{"compound": "α-As2Te3", "space_group": "C2/m", "system": "-2% biaxial strain in the (001) plane", "method": "HSE06+D3", "longest distance from Te to its first shell of neighbours [Å]": 3.270, "strain normal to the (001) plane [%]": 1.384}
{"compound": "monoclinic Cd₄Hg₂S₃TeSe₂", "space_group": "Cm", "system": "-2.4% (001) biaxial strain", "method": "r2SCAN", "longest distance from Te to its first shell of neighbours [Å]": 2.798, "strain normal to the (001) plane [%]": 2.148}
{"compound": "monoclinic InAlSe₂Te", "space_group": "Cm", "system": "-0.8% (001) biaxial strain", "method": "r2SCAN+D3(BJ)", "longest distance from Te to its first shell of neighbours [Å]": 2.870, "strain normal to the (001) plane [%]": 0.460}
{"compound": "monoclinic AuGeTe₄", "space_group": "C2/m", "system": "-1.2% (010) biaxial strain", "method": "PBEsol", "longest distance from Te to its first shell of neighbours [Å]": 3.218, "strain normal to the (010) plane [%]": 1.292}
{"compound": "orthorhombic ordered BaPdTe₀.₇₅Se₀.₂₅", "space_group": "Imm2", "system": "+2% (010) biaxial strain", "method": "r2SCAN", "longest distance from Te to its first shell of neighbours [Å]": 2.785, "strain normal to the (010) plane [%]": -1.519}
{"compound": "orthorhombic MnTe (manganese(II) telluride)", "space_group": "Cmc2₁", "method": "PBEsol", "longest distance from Te to its first shell of neighbours [Å]": 2.665}
{"compound": "monoclinic HfTeSe", "space_group": "C2/m", "system": "+0.75% (100) biaxial strain", "method": "r2SCAN+D3(BJ)", "longest distance from Te to its first shell of neighbours [Å]": 2.896, "strain normal to the (100) plane [%]": -0.350}
{"compound": "monoclinic HgSc₂Se₂Te₂", "space_group": "C2", "system": "-1.5% (001) biaxial strain", "method": "r2SCAN", "longest distance from Te to its first shell of neighbours [Å]": 2.808, "strain normal to the (001) plane [%]": 1.445}
{"compound": "PdAlTe4", "space_group": "C2/m", "system": "-1.6% biaxial strain in the (001) plane", "method": "r2SCAN", "longest distance from Te to its first shell of neighbours [Å]": 2.781}
{"compound": "triclinic TlTeS", "space_group": "P1", "system": "+2.25% (001) biaxial strain", "method": "r2SCAN", "remark": "doubtful: two programs disagree under PBEsol", "longest distance from Te to its first shell of neighbours [Å]": 3.194}
{"compound": "monoclinic ordered Hf₀.₅Ti₀.₅SeTe", "space_group": "Pm", "system": "+1% (100) biaxial strain", "method": "r2SCAN+D3(BJ)", "longest distance from Te to its first shell of neighbours [Å]": 2.885, "strain normal to the (100) plane [%]": -0.574}
{"compound": "Cu2CdGeSeTe3", "space_group": "Cm", "system": "-1.5% biaxial strain in the (001) plane", "method": "r2SCAN", "longest distance from Te to its first shell of neighbours [Å]": 2.828, "strain normal to the (001) plane [%]": 1.869}
{"compound": "Ac2Lu2Te5S", "space_group": "Cm", "system": "-0.8% biaxial strain in the (010) plane", "method": "r2SCAN", "longest distance from Te to its first shell of neighbours [Å]": 3.574, "strain normal to the (010) plane [%]": 0.503}
{"compound": "orthorhombic SnSTe", "space_group": "I2₁2₁2₁", "system": "-2% uniaxial deformation along [100]", "method": "HSE06", "longest distance from Te to its first shell of neighbours [Å]": 2.743, "mean transverse strain [%]": 0.402}
{"compound": "monoclinic NbW₂S₄Te₂", "space_group": "Cm", "system": "at 1.5 gigapascals", "method": "r2SCAN+D3(BJ)", "longest distance from Te to its first shell of neighbours [Å]": 2.717, "change in volume [%]": -3.154}
{"compound": "Bi2Te2O7", "space_group": "C2/m", "system": "+1% uniaxial strain along [100]", "method": "r2SCAN", "longest distance from Te to its first shell of neighbours [Å]": 2.225, "mean transverse strain [%]": -0.469}
{"compound": "monoclinic ordered Cd₀.₅Hg₀.₅Se₀.₂₅S₀.₅Te₀.₂₅", "space_group": "Pm", "system": "-2% uniaxial deformation along [010]", "method": "r2SCAN", "longest distance from Te to its first shell of neighbours [Å]": 2.837, "mean transverse strain [%]": 0.743}
{"compound": "orthorhombic InGaTe₃", "space_group": "Cmc2₁", "system": "+4.5% uniaxial deformation along [100]", "method": "r2SCAN+D3(BJ)", "longest distance from Te to its first shell of neighbours [Å]": 3.077, "mean transverse strain [%]": -1.609}
{"compound": "ZrTiTe4", "space_group": "P2/m", "system": "+1.2% biaxial strain in the (100) plane", "method": "r2SCAN+D3(BJ)", "longest distance from Te to its first shell of neighbours [Å]": 2.890, "strain normal to the (100) plane [%]": -0.650}
{"compound": "monoclinic SnGe₅S₂Te₄", "space_group": "Cm", "system": "+2% uniaxial deformation along [100]", "method": "r2SCAN", "longest distance from Te to its first shell of neighbours [Å]": 3.526, "mean transverse strain [%]": -0.146}
{"compound": "triclinic BaAu₂SiTe₃Se", "space_group": "P1", "system": "+0.8% uniaxial deformation along [100]", "method": "HSE06", "longest distance from Te to its first shell of neighbours [Å]": 2.606, "mean transverse strain [%]": -0.197}